Computed values

crystal  symmetry  theory  result
LaPtAuIn2  #129  DFT (r2SCAN)  bulk resistivity times mean free path along the axis where the product is largest 36.5 ×10⁻¹⁶ Ω m²
Ag2Te3  R-3m  r2SCAN+rVV10  Ag 4d partial density of states at the Fermi level per eV per Ag atom 0.12; Te 5s partial density of states at the Fermi level per eV per Te atom 0.017; Te 5p partial density of states at the Fermi level per eV per Te atom 0.71
ThCr2B6  #71  DFT (r2SCAN)  thorium electric field gradient (Vzz) 44.3 ×10²¹ V/m²; electric field gradient asymmetry η at the thorium nucleus 0.29; magnitude of the Th quadrupole coupling constant 3330 MHz; highest nuclear quadrupole resonance frequency of thorium 983 MHz; chromium electric field gradient (Vzz) 5.75 ×10²¹ V/m²; electric field gradient asymmetry η at the chromium nucleus 0.51
Ca2EuSbO6  #7  DFT (r2SCAN)  hole effective density of states (Nv) at 300 K 6e+20 cm⁻³; separation of the two highest valence bands in the VBM spin channel 0.00 eV; ΔE to VB top of opposite spin 0.26 eV
C12H8AgN3O5  P-1  r2SCAN+rVV10  heat of formation -0.16 eV per atom
Ca2MgMn2O8·2H2O  #2  r2SCAN+U  average volume per atom 10.3 Å3/atom
Mg14NiMnO16  #123  r2SCAN+U  shear modulus G 127 GPa; Young's modulus (Y) 304 GPa; Poisson ratio 0.20; theoretical density 3.92 g/cc; hydrostatic bulk modulus 168 GPa; universal elastic anisotropy (AU) 0.13
BaCaPb  Pnma  r2SCAN shifted to the HSE06 gap  zero-frequency electronic refractive index 3.90; clamped-ion dielectric permittivity ε(∞) 15.2; refractive index at 589 nm 3.76; long-wavelength refractive-index anisotropy 0.118; refractive-index anisotropy at 589 nm 0.782; direct absorption onset at α = 1 μm⁻¹ 0.67 eV
BaNi(PO4)2  #147  r2SCAN + spin-orbit coupling  SOC-induced valence-band spin splitting 0.00 meV; k-linear spin-splitting coefficient of the valence band 0.00 eV Å; magnitude of the conduction-band spin splitting 0.00 meV; spin-splitting coefficient α for conduction electrons 0.00 eV Å
HfZr2Pd2  #127  DFT (r2SCAN)  CIELAB lightness L* 80; CIELAB red-green coordinate a* -1; CIELAB b* 8; C*ab 9
Y3PtN  #63  DFT (r2SCAN)  mean Bader effective charge QB of Y 1.56 e; mean Bader effective charge QB of Pt -2.59 e; mean Bader effective charge QB of N -2.03 e
ErZnIn  #194  DFT (r2SCAN)  Er 5d partial density of states at the Fermi level per eV per Er atom 1.19; Zn 3d partial density of states at the Fermi level per eV per Zn atom 0.021; In 5s partial density of states at the Fermi level per eV per In atom 0.009; In 5p partial density of states at the Fermi level per eV per In atom 0.40
Na3Mn2Se4  #15  r2SCAN+rVV10  mean Bader effective charge QB of Na 0.86 e; mean Bader effective charge QB of Mn 1.06 e; mean Bader effective charge QB of Se -1.17 e
Zr5Si2P2  Cmce  DFT (r2SCAN)  shear modulus G 53.9 GPa; Young's modulus (Y) 144 GPa; Poisson ratio 0.33; theoretical density 5.78 g/cc; hydrostatic bulk modulus 144 GPa; universal elastic anisotropy (AU) 8.6
NiAu6Zn2  #12  DFT (r2SCAN)  bare Drude plasma energy 6.40 eV; smallest principal value of unscreened ħω_p 4.86 eV; negative of the ratio of the real to the imaginary part of the permittivity at 633 nm 1.2; solar absorptance of an opaque sample 26 %; luminous transmittance T_lum for a 10 nm thin film 33 %; width of the hyperbolic frequency range 0.00 eV
C14H12INTe  #2  r2SCAN+rVV10  calculated bandgap 2.26 eV